{"formula": "α-quartz silica", "case": "aluminum-on-silicon substitution next to a fluorine interstitial defect, M_tot = 1 μ_B at q = -1, M_tot = 0 μ_B at q = -2", "xc": "HISS", "remark": "it has rearranged away from the named sites; the pair isn't bound at some charges; this method missed its lab check", "transition level above valence band (-1/-2) [eV]": 4.16, "transition level below conduction band (-1/-2) [eV]": 4.82}
{"formula": "Y at the Σ3 (110) twist grain boundary in bcc Mo", "case": "one solute atom per 0.84 nm²", "xc": "PBEsol", "remark": "only its sign in r2SCAN was checked against measurements", "Rice-Wang change in the work of separation per solute atom (negative if embrittling) (solute at its most stable site on either fracture surface) [eV]": -2.56}
{"formula": "amorphous multicomponent oxide with In, Ga and Zn cations in a mole ratio of 3:2:1", "case": "In atom (neighbours O at 2.04, 2.06, 2.20, 2.24 and 2.33 Å; nearest metal In at 2.95 Å), sample 8, generated by quenching, no defect introduced", "xc": "r²SCAN ΔSCF", "remark": "not checked against measurements; a learned potential made the glass", "core-level In 3d binding-energy shift (relative to its element's mean in the defect-free film) [eV]": -0.05}
{"formula": "bulk solid phase of CdF2", "sg": "Fm-3m", "case": "etch reaction CdF2(s) + pyridine(g) → CdF2(py)(g) (py = pyridine)", "xc": "RPBE//r²SCAN+rVV10", "remark": "only r2SCAN+rVV10 has a lab check's verdict", "overall reaction energy per atom removed [eV]": 0.88}
{"formula": "electron-induced cleavage of a free FeCl2(CO)2 molecule into neutral FeCl2(CO), the CO⁺ fragment ion and 2 outgoing electrons", "xc": "CCSD(T)//ωB97X-D3(BJ)", "remark": "not checked against measurements", "thermochemical threshold energy at 0 K [eV]": 14.57}
{"formula": "gaseous MoCp(CO)3", "case": "name: tricarbonyl(cyclopentadienyl)molybdenum", "xc": "G0W0@ωB97X-D3(BJ)//ωB97X-D3(BJ)", "remark": "not checked against measurements", "binding energy of occupied level 13 (counted from the highest, with levels of like energy grouped) [eV]": 18.1, "binding energy of occupied level 14 (counted from the highest, with levels of like energy grouped) [eV]": 18.1, "binding energy of occupied level 15 (counted from the highest, with levels of like energy grouped) [eV]": 18.1, "binding energy of occupied level 16 (counted from the highest, with levels of like energy grouped) [eV]": 18.2, "binding energy of occupied level 17 (counted from the highest, with levels of like energy grouped) [eV]": 18.3, "binding energy of occupied level 18 (counted from the highest, with levels of like energy grouped) [eV]": 18.5}
{"formula": "Pca2_1 Hf0.5Zr0.5O2(111) ferroelectric capacitor with Rh(111) electrodes under short-circuit boundary conditions", "case": "ferroelectric: ordered alloy, 10 cation layers, single domain, electrodes: FCC Rh strained to the ferroelectric, interfaces: abrupt, polarization reference: cubic fluorite", "xc": "r²SCAN+rVV10", "remark": "not checked against measurements", "out-of-plane polarization in the film's middle as a share of the bulk's [%]": 103}
{"formula": "substitutionally Cl-doped HfS2 (P-3m1, 5.56% of S sites, 1.7×10²¹ cm⁻³)", "case": "layered crystal in bulk form, neutral dopant superlattice, r2SCAN+rVV10 cell parameters of the undoped host, SOC excluded", "xc": "TASK on r²SCAN+rVV10 geometries", "remark": "the same calculation in HSE06 missed its lab check", "calculated change in the band gap on doping (between the host-like band edges) [eV]": 0.104}